Calculated properties

## a C dangling bond (backed by three Si, a C adatom on the hollow site) near the interface of SiO2 on the polar faces of 4H-SiC (model 3), 0.4 Å into the amorphous SiO2 from interface 1, the Si face, (0001), of 4H-SiC against SiO2
HISS results
remark: one site in one model; shallow levels aren't counted
stable charge with the Fermi level at the VBM of 4H-SiC: 1 e
stable charge with the Fermi level at the CBM of 4H-SiC: -1 e